monoclinic HfO2, defect pair of a tungsten-on-hafnium substitution and a zirconium-on-hafnium substitution, charge 0, spin 1, about C1 symmetry, nucleus: Zr with 7 O at 2.04 to 2.27 Å, part of the defect, 3.91 Å from the atom with the most spin; HSE06 (remark: hardly checked against measurements for such a metal; the isotropic part is numerically unsure by about 3 MHz; the isotropic part lacks core polarization); isotropic ⁹¹Zr hyperfine coupling a: 0.75 MHz
HfZrO4 (Pc), C on O's site next to Y on Zr's site, polar orthorhombic phase, Hf and Zr in alternate (001) planes, charge 0, spin 1/2, on the O site with 2 Hf and 1 Zr at a mean 2.11 Å, about C1 symmetry, nucleus: Zr with 7 O at 2.00 to 2.27 Å and 1 C at 2.73 Å, 2.73 Å from the atom with the most spin; PBEsol on HSE06 geometries (remark: this charge is never the stable one; the isotropic part is numerically unsure by about 3 MHz; the isotropic part lacks core polarization); isotropic ⁹¹Zr hyperfine coupling a: 3.54 MHz
wurtzite AlN (P63mc), Zr on Al's site next to a vacancy of N, charge -1, spin 1/2, about Cs symmetry, nucleus: Zr with 4 N at 2.12 to 2.86 Å, part of the defect and with the most spin; r2SCAN on HSE06 geometries (remark: hardly checked against measurements for such a metal; much of the isotropic part may be the PAW potential's error; the isotropic part is numerically unsure by about 3 MHz; the orbital term is left out, and may be large; the isotropic part lacks core polarization; in a test radical the isotropic part was over 25% off the all-electron value); isotropic ⁹¹Zr hyperfine coupling a: -43.2 MHz
hexagonal La2O3 (P-3m1), Zr on La's site next to a vacancy of O, charge 0, spin 1/2, on the O site with 4 La at a mean 2.39 Å, about Cs symmetry, nucleus: Zr with 4 O at 2.06 to 2.24 Å, part of the defect and with the most spin; HSE06 (remark: hardly checked against measurements for such a metal; this charge is never the stable one; the isotropic part is numerically unsure by about 3 MHz; the isotropic part lacks core polarization); isotropic ⁹¹Zr hyperfine coupling a: 65.8 MHz
zircon (ZrSiO4), defect pair of a fluorine-on-oxygen substitution and a vacant oxygen site, charge 0, spin 1/2, about Cs symmetry, nucleus: Zr with 7 O at 2.10 to 2.29 Å, 3.01 Å from the atom with the most spin; DD-PBE0 on HSE06 geometries (remark: hardly checked against measurements for such a metal; this charge is never the stable one; much of the isotropic part may be the PAW potential's error; the isotropic part is numerically unsure by about 3 MHz; the orbital term is left out, and may be large; the isotropic part lacks core polarization); isotropic ⁹¹Zr hyperfine coupling a: -18.5 MHz
m-ZrO2, rhodium-on-zirconium substitution, charge 0, spin 1/2, about C1 symmetry, nucleus: Zr with 7 O at 2.06 to 2.28 Å, 3.41 Å from the atom with the most spin; DD-PBE0 on HSE06 geometries (remark: hardly checked against measurements for such a metal; the isotropic part is numerically unsure by about 3 MHz; the isotropic part lacks core polarization); isotropic ⁹¹Zr hyperfine coupling a: -5.83 MHz
sapphire (Al2O3), defect pair of a carbon-on-aluminum substitution and a zirconium-on-aluminum substitution, charge +1, spin 1/2, about C3 symmetry, nucleus: Zr with 6 O at 2.00 to 2.10 Å, part of the defect, 3.07 Å from the atom with the most spin; HSE06 (remark: this charge is never the stable one; the isotropic part is numerically unsure by about 3 MHz; the isotropic part lacks core polarization); isotropic ⁹¹Zr hyperfine coupling a: 4.24 MHz
cubic Y2O3, defect pair of a silicon-on-yttrium substitution and a zirconium-on-yttrium substitution, charge +1, spin 1/2, on the Y site with 6 O at a mean 2.28 Å and the Y site with 6 O at a mean 2.28 Å, about C1 symmetry, nucleus: Zr with 6 O at 2.05 to 2.76 Å, part of the defect and with the most spin; HSE06 (remark: hardly checked against measurements for such a metal; this charge is never the stable one; much of the isotropic part may be the PAW potential's error; the isotropic part is numerically unsure by about 3 MHz; the orbital term is left out, and may be large; the isotropic part lacks core polarization); isotropic ⁹¹Zr hyperfine coupling a: -135 MHz